Task: estimate the r²SCAN+rVV10 result for KZnN (space group I4/mmm).
Answer: Wulff-averaged surface energy 0.35 J/m^2, proportion of the equilibrium particle surface occupied by the dominant facet type 67 %, flatness of the equilibrium crystal shape 1, elongation of the Wulff shape 1.16, sphericity of the Wulff shape 0.84 and formation energy at a particle size of 5 nm -0.033 eV per atom

Q: What does r²SCAN give for Zr<sub>7</sub>Sn<sub>2</sub>C<sub>6</sub> (space group P-3m1)?
A: The Wulff-averaged surface energy is 1.18 J/m^2, the proportion of the equilibrium particle surface occupied by the dominant facet type is 56 %, the flatness of the equilibrium crystal shape is 2.64, the elongation of the Wulff shape is 1, the sphericity of the Wulff shape is 0.74 and the formation energy at a particle size of 5 nm is -0.694 eV per atom.

Task: estimate the r²SCAN result for BaY<sub>2</sub>O<sub>4</sub> (space group Pnma).
Answer: Wulff-averaged surface energy 1.08 J/m^2, proportion of the equilibrium particle surface occupied by the dominant facet type 26 %, flatness of the equilibrium crystal shape 1.05, elongation of the Wulff shape 1.11, sphericity of the Wulff shape 0.92 and formation energy at a particle size of 5 nm -3.449 eV per atom

Task: estimate the r²SCAN+rVV10 result for Sc<sub>4</sub>Ge<sub>7</sub>Cl (space group Cmcm).
Answer: Wulff-averaged surface energy 0.77 J/m^2, proportion of the equilibrium particle surface occupied by the dominant facet type 55 %, flatness of the equilibrium crystal shape 2.7, elongation of the Wulff shape 1.08, sphericity of the Wulff shape 0.78 and formation energy at a particle size of 5 nm -0.670 eV per atom

Task: estimate the r²SCAN result for rock-salt NaF (space group Fm-3m).
Answer: Wulff-averaged surface energy 0.38 J/m^2, proportion of the equilibrium particle surface occupied by the dominant facet type 100 %, flatness of the equilibrium crystal shape 1, elongation of the Wulff shape 1, sphericity of the Wulff shape 0.81 and formation energy at a particle size of 5 nm -2.936 eV per atom

Task: estimate the r²SCAN result for Sc<sub>2</sub>SbSe (space group R-3m).
Answer: Wulff-averaged surface energy 0.51 J/m^2, proportion of the equilibrium particle surface occupied by the dominant facet type 100 %, flatness of the equilibrium crystal shape 1, elongation of the Wulff shape 1.01, sphericity of the Wulff shape 0.81 and formation energy at a particle size of 5 nm -1.348 eV per atom

Task: estimate the r²SCAN result for MgMoN<sub>2</sub> (space group P6<sub>3</sub>/mmc).
Answer: Wulff-averaged surface energy 2.70 J/m^2, proportion of the equilibrium particle surface occupied by the dominant facet type 37 %, flatness of the equilibrium crystal shape 1.01, elongation of the Wulff shape 1, sphericity of the Wulff shape 0.95 and formation energy at a particle size of 5 nm -0.861 eV per atom

Q: What does r²SCAN+rVV10 give for Rb<sub>2</sub>Ba<sub>3</sub>Si<sub>4</sub>Te<sub>4</sub>O<sub>24</sub> (space group R-3)?
A: The Wulff-averaged surface energy is 0.52 J/m^2, the proportion of the equilibrium particle surface occupied by the dominant facet type is 67 %, the flatness of the equilibrium crystal shape is 3.96, the elongation of the Wulff shape is 1, the sphericity of the Wulff shape is 0.67 and the formation energy at a particle size of 5 nm is -2.157 eV per atom.

Q: What does r²SCAN+rVV10 give for NaHf20Al5Te10 (space group P4/m)?
A: The Wulff-averaged surface energy is 0.47 J/m^2, the proportion of the equilibrium particle surface occupied by the dominant facet type is 74 %, the flatness of the equilibrium crystal shape is 5.5, the elongation of the Wulff shape is 1, the sphericity of the Wulff shape is 0.59 and the formation energy at a particle size of 5 nm is -0.432 eV per atom.

Q: What does r²SCAN give for Ba<sub>5</sub>Sc<sub>2</sub>Sn<sub>2</sub>O<sub>11</sub>F<sub>2</sub> (space group I4/mmm)?
A: The Wulff-averaged surface energy is 0.59 J/m^2, the proportion of the equilibrium particle surface occupied by the dominant facet type is 61 %, the flatness of the equilibrium crystal shape is 3.36, the elongation of the Wulff shape is 1 and the formation energy at a particle size of 5 nm is -3.025 eV per atom.

Q: What does r²SCAN give for delafossite CuInO<sub>2</sub>?
A: The Wulff-averaged surface energy is 0.88 J/m^2, the proportion of the equilibrium particle surface occupied by the dominant facet type is 84 %, the flatness of the equilibrium crystal shape is 1, the elongation of the Wulff shape is 1.64, the sphericity of the Wulff shape is 0.83 and the formation energy at a particle size of 5 nm is -1.221 eV per atom.

Task: estimate the r²SCAN result for Zr (space group Cmcm).
Answer: Wulff-averaged surface energy 1.74 J/m^2, proportion of the equilibrium particle surface occupied by the dominant facet type 21 %, flatness of the equilibrium crystal shape 1.02, elongation of the Wulff shape 1.02, sphericity of the Wulff shape 0.96 and formation energy at a particle size of 5 nm 0.343 eV per atom
As measured, Zr (α (hcp), P63/mmc) has a mean surface energy of 1.9 J/m².

Q: What does r²SCAN+rVV10 give for CdIn<sub>2</sub>Te<sub>4</sub> (space group P-42m)?
A: The Wulff-averaged surface energy is 0.49 J/m^2, the proportion of the equilibrium particle surface occupied by the dominant facet type is 32 %, the flatness of the equilibrium crystal shape is 1.19, the elongation of the Wulff shape is 1, the sphericity of the Wulff shape is 0.94 and the formation energy at a particle size of 5 nm is -0.333 eV per atom.

Task: estimate the r²SCAN+rVV10 result for Ta<sub>28</sub>AgTe<sub>4</sub>Se<sub>4</sub> (space group P-42m).
Answer: Wulff-averaged surface energy 0.83 J/m^2, proportion of the equilibrium particle surface occupied by the dominant facet type 70 %, flatness of the equilibrium crystal shape 4.67, elongation of the Wulff shape 1, sphericity of the Wulff shape 0.64 and formation energy at a particle size of 5 nm -0.041 eV per atom

Task: estimate the r²SCAN+rVV10 result for KTiW3Si8N16 (space group P-6m2).
Answer: Wulff-averaged surface energy 0.88 J/m^2, proportion of the equilibrium particle surface occupied by the dominant facet type 76 %, flatness of the equilibrium crystal shape 6.61, elongation of the Wulff shape 1, sphericity of the Wulff shape 0.55 and formation energy at a particle size of 5 nm -1.067 eV per atom

Task: estimate the r²SCAN+U result for RbMo5O8 (space group C2/m).
Answer: Wulff-averaged surface energy 1.11 J/m^2 and proportion of the equilibrium particle surface occupied by the dominant facet type 34 %

Q: What does GGA-PBEsol give for VNiB3 (space group Cmcm) (face: (0 1 0))?
A: The Wulff-averaged surface energy is 2.26 J/m^2, the proportion of the equilibrium particle surface occupied by the dominant facet type is 66 %, the flatness of the equilibrium crystal shape is 1.15, the elongation of the Wulff shape is 1.06, the sphericity of the Wulff shape is 0.89 and the formation energy at a particle size of 5 nm is -0.457 eV per atom.

Task: estimate the r²SCAN+rVV10 result for Zn (space group P6<sub>3</sub>/mmc) (face: (0 0 1)) (remark: with most of the surface rearranged).
Answer: Wulff-averaged surface energy 0.81 J/m^2, proportion of the equilibrium particle surface occupied by the dominant facet type 42 %, flatness of the equilibrium crystal shape 1.53, elongation of the Wulff shape 1, sphericity of the Wulff shape 0.89 and formation energy at a particle size of 5 nm 0.108 eV per atom
Experimentally, Zn (phase not stated) has a mean surface energy of 0.83 J/m² (at the melting point).

Q: What does r²SCAN+rVV10 give for Cs<sub>2</sub>HgSnS<sub>4</sub> (space group P2<sub>1</sub>/c)?
A: The Wulff-averaged surface energy is 0.22 J/m^2, the proportion of the equilibrium particle surface occupied by the dominant facet type is 50 %, the flatness of the equilibrium crystal shape is 1.11, the elongation of the Wulff shape is 1.33, the sphericity of the Wulff shape is 0.89 and the formation energy at a particle size of 5 nm is -0.836 eV per atom.

Q: What does r²SCAN+rVV10 give for KPt<sub>2</sub>In<sub>2</sub> (space group I4/mmm) (face: (0 0 1)) (remark: with most of the surface rearranged)?
A: The Wulff-averaged surface energy is 0.63 J/m^2, the proportion of the equilibrium particle surface occupied by the dominant facet type is 27 %, the flatness of the equilibrium crystal shape is 1.67, the elongation of the Wulff shape is 1, the sphericity of the Wulff shape is 0.92 and the formation energy at a particle size of 5 nm is -0.184 eV per atom.

Task: estimate the r²SCAN+D4 result for Bi<sub>2</sub>O<sub>2</sub>Se (space group I4/mmm).
Answer: Wulff-averaged surface energy 0.62 J/m^2, proportion of the equilibrium particle surface occupied by the dominant facet type 31 %, flatness of the equilibrium crystal shape 1.06, elongation of the Wulff shape 1, sphericity of the Wulff shape 0.97 and formation energy at a particle size of 5 nm -1.010 eV per atom

Task: estimate the r²SCAN result for Ti4C3Se (space group R-3m).
Answer: Wulff-averaged surface energy 1.09 J/m^2, proportion of the equilibrium particle surface occupied by the dominant facet type 62 %, flatness of the equilibrium crystal shape 1.98, elongation of the Wulff shape 1, sphericity of the Wulff shape 0.78 and formation energy at a particle size of 5 nm -0.915 eV per atom

Task: estimate the r²SCAN result for Sc4Hf4Hg3PbB12 (space group P3m1).
Answer: Wulff-averaged surface energy 0.88 J/m^2, proportion of the equilibrium particle surface occupied by the dominant facet type 72 %, flatness of the equilibrium crystal shape 5.42, elongation of the Wulff shape 1, sphericity of the Wulff shape 0.60 and formation energy at a particle size of 5 nm -0.664 eV per atom

Task: estimate the r²SCAN+rVV10 result for LaBi<sub>7</sub>Se<sub>12</sub> (space group P2<sub>1</sub>/m).
Answer: Wulff-averaged surface energy 0.40 J/m^2, proportion of the equilibrium particle surface occupied by the dominant facet type 40 %, flatness of the equilibrium crystal shape 1.6, elongation of the Wulff shape 1.18, sphericity of the Wulff shape 0.87 and formation energy at a particle size of 5 nm -0.558 eV per atom

Task: estimate the r²SCAN result for Ti<sub>6</sub>GaC<sub>5</sub>Sb (space group P2<sub>1</sub>/m) (face: (1 1 -4)).
Answer: Wulff-averaged surface energy 1.17 J/m^2, proportion of the equilibrium particle surface occupied by the dominant facet type 44 %, flatness of the equilibrium crystal shape 2.02, elongation of the Wulff shape 1.03, sphericity of the Wulff shape 0.78 and formation energy at a particle size of 5 nm -0.732 eV per atom

Q: What does r²SCAN give for KSr<sub>2</sub>Si<sub>3</sub>ON<sub>5</sub> (space group P2<sub>1</sub>/c)?
A: The Wulff-averaged surface energy is 0.49 J/m^2, the proportion of the equilibrium particle surface occupied by the dominant facet type is 77 %, the flatness of the equilibrium crystal shape is 6.51, the elongation of the Wulff shape is 1.07, the sphericity of the Wulff shape is 0.54 and the formation energy at a particle size of 5 nm is -1.391 eV per atom.

Task: estimate the r²SCAN result for LiTaW<sub>3</sub>S<sub>8</sub> (space group P6<sub>3</sub>/mmc) (face: (0 0 1)).
Answer: Wulff-averaged surface energy 0.42 J/m^2, flatness of the equilibrium crystal shape 6.3, elongation of the Wulff shape 1, sphericity of the Wulff shape 0.56 and formation energy at a particle size of 5 nm -0.976 eV per atom

Task: estimate the r²SCAN+rVV10 result for PdO<sub>2</sub> (space group Pnnm).
Answer: Wulff-averaged surface energy 1.31 J/m^2, proportion of the equilibrium particle surface occupied by the dominant facet type 59 %, flatness of the equilibrium crystal shape 2.46, elongation of the Wulff shape 1.15, sphericity of the Wulff shape 0.79 and formation energy at a particle size of 5 nm -0.346 eV per atom

Q: What does r²SCAN+rVV10 give for CsNi<sub>9</sub>In<sub>2</sub>Sn<sub>5</sub> (space group P-6m2)?
A: The Wulff-averaged surface energy is 0.69 J/m^2, the proportion of the equilibrium particle surface occupied by the dominant facet type is 55 %, the flatness of the equilibrium crystal shape is 2.65, the elongation of the Wulff shape is 1, the sphericity of the Wulff shape is 0.79 and the formation energy at a particle size of 5 nm is -0.044 eV per atom.

Q: What does r²SCAN+rVV10 give for MgIn<sub>9</sub> (space group R-3m)?
A: The Wulff-averaged surface energy is 0.53 J/m^2, the proportion of the equilibrium particle surface occupied by the dominant facet type is 40 %, the flatness of the equilibrium crystal shape is 1, the elongation of the Wulff shape is 1, the sphericity of the Wulff shape is 0.93 and the formation energy at a particle size of 5 nm is 0.091 eV per atom.

Q: What does r²SCAN give for scheelite-type KReO<sub>4</sub>?
A: The Wulff-averaged surface energy is 0.22 J/m^2, the proportion of the equilibrium particle surface occupied by the dominant facet type is 47 %, the flatness of the equilibrium crystal shape is 1.04, the elongation of the Wulff shape is 1, the sphericity of the Wulff shape is 0.93 and the formation energy at a particle size of 5 nm is -2.024 eV per atom.

Task: estimate the r²SCAN+rVV10 result for Tl<sub>2</sub>Cu<sub>2</sub>SnSe<sub>4</sub> (space group Ibam).
Answer: Wulff-averaged surface energy 0.36 J/m^2, proportion of the equilibrium particle surface occupied by the dominant facet type 33 %, flatness of the equilibrium crystal shape 1.03, elongation of the Wulff shape 1.19, sphericity of the Wulff shape 0.94 and formation energy at a particle size of 5 nm -0.288 eV per atom